DFT results

Compound	Space group	Case	Theory	Remark	Result
otherwise hydrogen-covered silicon (110) surface	-	reaction GeH3* → GeH* + H2(g) (elimination from an adsorbed fragment; the group's H leaves with one of its own H atoms) at two bonded surface atoms (Si-GeH3 and Si-H), surface cell area 1.25 nm²	HSE06-D3(BJ)//r2SCAN+rVV10	not checked against measurements; a higher saddle may lie on the way; the saddle covers only part of the step; the surface rearranged as it relaxed	activation energy 1.75 eV; reverse activation barrier measured from the adsorbed final state 0.50 eV
adsorbate-free β-Si3N4(0001)	-	C atom (in CH3; bonded to 3 H, and to Si of the surface) of reacted CH4 (split into CH3 (on Si) and H (on N)), adsorbed at a surface density of 0.67 × 10¹⁴ per cm²	r2SCAN+rVV10	the surface is metastable, as it has a lower form; other products may be lower	r(C-H) 1.09 Å; length of the C-Si bond to the substrate 1.86 Å; height z (z = 0 at the top heavy atom of the adsorbate-free surface) 1.4 Å
bare RuAl(110) surface	-	intact adsorbed H2, adsorbed at a surface density of 1.00 × 10¹⁴ per cm²	r2SCAN on r2SCAN+rVV10 geometries	partly dissociated, with a bond stretched by over 18%	work function (WF) of the surface with the adsorbed species 4.63 eV
ZnO (zinc oxide)	P63mc, no. 186	wurtzite phase, under pure shear stress on the (0001) plane in the [2-1-10] direction	r²SCAN	-	change in volume when sheared to 21% strain -2.2 %; change in volume when sheared to 24.5% strain -3.0 %; change in volume when sheared to 26.7% strain -3.6 %; change in volume when sheared to 28% strain -4.0 %; change in volume when sheared to 29.8% strain -4.6 %; change in volume when sheared to 31.5% strain -5.2 %
clean 2×1-reconstructed Si(001) surface with one Sb impurity just beneath the reaction site	-	reaction Si2H6(g) → Si2H5* + H* (dissociative adsorption) at the two atoms of one dimer (bare Si and bare Si), surface cell area 2.36 nm²	rev-vdW-DF2//r2SCAN+rVV10	not checked against measurements; its electronic state is in doubt	precursor-state adsorption energy before reaction (negative = bound) -0.57 eV
free-standing (110) slab of polar orthorhombic (Pca21) Hf0.5Zr0.5O2 with 8 cation layers	-	polar axis along c, alternating Hf and Zr planes, 3 HCl adsorbed per 37 Å² surface cell on each side	r2SCAN+rVV10	not checked against measurements; sensitive to the arrangement of H; the k-mesh can miss a band edge	mean ionization potential (IP) of the top and bottom surfaces 8.20 eV; electron affinity averaged over both surfaces 4.09 eV; theoretical E_gap (counting any surface states) 4.10 eV
a parallel bilayer of SnS2 on ZrS2 in AbC AbC stacking	-	sites lettered from the bottom, anions in capitals, strained to a common lattice	rev-vdW-DF2	not checked against measurements	valence-band maximum (VBM) vs. vacuum above the slab -6.662 eV; conduction band minimum relative to the top vacuum level -5.613 eV
CoSi2 (cobalt disilicide)	-	B step edge (close-packed, triangular microfacet) on the (111) face, fluorite structure, unreconstructed, terrace ending in a whole Si-Co-Si layer, one layer high, from the vicinal (553) surface with terraces 14.1 Å wide, second lowest-energy edge termination in PBEsol at midway chemical potentials, whose least coordinated atom is Si with 4 neighbours, with 1 more Si atom per period than the crystal and its terraces would have, mean over the Si atoms with 6 neighbours within 2.76 Å	GGA-PBEsol	-	outward relaxation perpendicular to the vicinal surface relative to the bulk-terminated position -0.12 Å; average bond length change relative to bulk -1.8 %
TaOF⁺ → F⁺ + TaO in the gas phase	-	-	ωB97M-V//ωB97X-D3(BJ)	not checked against measurements	dissociation energy D_0 15.10 eV
C (carbon)	Fd-3m, no. 227	H-N pair (H_i–N_C), charge +1, spin 1/2, about C3v symmetry, nucleus: C with 4 C at 1.52 to 1.55 Å, 2.27 Å from the atom with the most spin, mean of 3 alike	r2SCAN on HSE06 geometries	in a test radical the isotropic part was over 25% off the all-electron value	isotropic HFCC for ¹³C 28.4 MHz; axial component b of the carbon-13 hyperfine tensor (A∥ = a + 2b) 4.69 MHz
La4C2Br5	Immm, no. 71	r2SCAN-optimized geometry with lattice parameters a < b < c	PBEsol + Boltzmann transport with a constant relaxation time	the same calculation in r2SCAN missed its lab check on Hall coefficients for a constant mean free path; without dispersion, so weakly bound layers or chains may lie too far apart; a component's sign depends on the scattering that is assumed; may not be converged; so anisotropic that a polycrystal's value can lie far from the mean; numerically unsure, as it hardly conducts in one direction	ordinary RH at 295 K (H ∥ a, low-field limit, negative if electron-like) -66.3 ×10⁻¹⁰ m³/C; low-field Hall coefficient R0 for H ∥ b at T = 295 K -20.0 ×10⁻¹⁰ m³/C; low-field ordinary Hall coeff. (295 K, B ∥ c, n-type negative) -23.4 ×10⁻¹⁰ m³/C; orientationally averaged weak-field ordinary Hall coefficient at 295 K -36.6 ×10⁻¹⁰ m³/C
wurtzite AlN with compensating vacancies on 2.08% of the cation sites and compensating vacancies on 2.08% of the N sites	-	stress-free, Al47N47 cell, single domain	r2SCAN+rVV10	-	clamped-ion piezoelectric constant e33 -0.38 C/m2; ionic contribution to the piezoelectric coefficient e33 1.95 C/m2; C33 at fixed internal atomic coordinates 446 GPa
wurtzite-type GaN with scandium substituted on 8.33% of the cation sites	-	(0001) film, +1% biaxial strain, one Ga44Sc4N48 SQS, lowest-barrier unconstrained switching path found, 48 f.u.	r2SCAN+rVV10	-	transition-state volume per cation 23.79 Å³; c/a ratio at the transition state 1.619; theoretical E_gap (at the transition state) 2.24 eV
transition state of the gas-phase silylation Al(CH3CH(CH3)O)(CH3)2 + Si2H6 → Al(CH3CH(CH3)O)(SiH3)(CH3) + SiH3CH3	-	on the singlet potential energy surface	ωB97X-D3(BJ)	-	length of the developing silicon–carbon bond 2.18 Å; Mayer's bond order for the nascent silicon-carbon bond 0.57
gas-phase dissociative ionization e⁻ + Al(iPr)2 → Al(iPr)⁺ + iPr + 2 e⁻	-	-	B2GP-PLYP-D3(BJ)//ωB97X-D3(BJ)	not checked against measurements	0 K thermochemical threshold energy 8.57 eV
α-Al2O3	R-3c	P on Al's site, net spin 0 μB at charge -2 and 1 μB at charge -3	HISS	one charge is never the lowest (negative U)	total mass-weighted distortion ΔQ (-2/-3) 2.97 amu^½ Å; ΔR_max between charge states -2 and -3 0.36 Å
gas-phase dissociative electron attachment e⁻ + Zn(OH)(dmap) → Zn(OH) + dmap⁻	-	dmap: 1-dimethylamino-2-propoxo	PBE0-D3(BJ)//ωB97X-D3(BJ)	not checked against measurements	0 K thermochemical threshold energy 2.35 eV
monoclinic HfO2	P21/c	interstitial Fe, in the lowest form on its migration path	r²SCAN	the supercell may bias an open shell's anisotropy; not checked against measurements	lowest principal elastic dipole moment at charge 0 (positive sign: defect expands the lattice) 2.3 eV; intermediate eigenvalue of the elastic dipole tensor in charge state 0 (positive for lattice expansion) 7.8 eV; elastic dipole tensor, max. principal value (q = 0, > 0 for expansion) 14.9 eV
formation of SiH3SiH2* and H* from adsorbed Si2H6 on (010)-oriented ScSi with Sc/Si surface termination (Miller indices for c < a < b)	-	-	rev-vdW-DF2	not checked against measurements	reaction energy with each species adsorbed separately -0.35 eV
model structure 2 for the SiO2-on-Si(001) system	-	Si atom (bonded to 4 Si at 2.33 to 2.36 Å; 2.6 Å from the defect's centre; 6.5 Å into the Si from the interface) at interstitial H (charge -1; 9.1 Å into the Si from the interface) in a stack	PBEsol ΔSCF on HSE06 geometries	atoms' shifts narrowly missed their lab check; one small model of the interface; the frozen core made Si's shifts 12% too large in test molecules	Si 2p BE shift vs. the same atom without the defect -0.50 eV; initial-state Si 2p binding energy shift relative to the same atom in the defect-free structure -0.47 eV; final-state term of ΔEB(Si 2p) relative to the same atom in the defect-free model -0.03 eV
the gas-phase dissociative electron attachment e⁻ + CFI2 → CI2 + F⁻	-	-	CCSD(T)//ωB97X-D3(BJ)	not checked against measurements	0 K thermochemical threshold energy 0.83 eV
wurtzite gallium nitride	-	As atom occupying a Ga lattice site (AsGa), M_tot = 0 μ_B at q = +2, M_tot = 1 μ_B at q = +1	DD-r2SCAN + one-dimensional multiphonon theory with HSE06 coupling	one charge is never the lowest (negative U); from an extrapolated curve; near or past the s-wave limit, so it only shows fast capture; such values missed their lab check badly, and real capture can be far faster	direct nonradiative multiphonon electron capture cross section at T = 300 K, initial charge state +2 5.1e-13 cm²
4-atom Al cluster on bare β-Mo2N(001)	-	unreacted adsorbed state	GGA-PBEsol	the same calculation in r2SCAN+rVV10 missed its lab check	energy of the heaped or upright form less the flat-lying form 1.37 eV
polar orthorhombic Hf0.5Zr0.5O2 (space group 29) with cation-site Al at 6.25% and compensating O vacancies on 1.56% of the O sublattice	-	(001)-oriented film at -1% epitaxial strain, biaxial, one Hf15Zr15Al2O63 special quasirandom structure, uniform switching through the Pbcm phase, oxygen ions passing through the cation planes	r²SCAN	the same calculation in r2SCAN+rVV10 missed its lab check; real films switch at far lower fields	intrinsic Ec from the steepest slope of the path (forward) 17.9 MV/cm; intrinsic switching field from the maximum slope of the energy path, backward 14.7 MV/cm